an O vacancy with added N near the interface of amorphous Al2O3 on amorphous InGaZnO4, 0.2 Å into the amorphous InGaZnO4 from interface 1
functional: TASK
remark: one site in one model; the defect moves or rebonds away from this site; includes a wider rearrangement of the stack; its depth differs with its charge; the same calculation in HSE06 missed its lab check
defect level (+5/+4) above EV of a-InGaZnO4: 1.43 eV
defect level (+5/0) above EV of a-InGaZnO4: 1.33 eV
defect level (+4/-1) above EV of a-InGaZnO4: 1.29 eV

Cu on Ga's site near the interface of amorphous SiO2 on amorphous InGaZnO4, 2.8 Å into the amorphous InGaZnO4 from interface 1
functional: DFT (r2SCAN)
remark: one site in one model; a metastable level in HSE06; the glass itself may hold the carrier; includes a wider rearrangement of the stack
defect level (0/-1) above EV of a-InGaZnO4: 0.61 eV